Simulation summary

At the r2SCAN molecular dynamics level, the recoil ejection of WCl from the surface of clean W(110) surface after addition of 10.6 Cl/nm² (kick along the outward normal to the group WCl as a whole, which has 10 W-W bonds to the surface and whose W lies 2.38 Å below the highest atom, 0.85 nm² cell at 0 K, one trajectory after a recoil of 10.86 eV) shows a magnetization integrated over the atomic spheres of the WCl at 181.91 fs of 2.73 Bohr magnetons, a magnetization integrated over the atomic spheres of the WCl at 217.63 fs of 3.30 Bohr magnetons, a magnetization integrated over the atomic spheres of the WCl at 257.82 fs of 3.51 Bohr magnetons and a magnetization integrated over the atomic spheres of the WCl at 311.41 fs of 3.66 Bohr magnetons.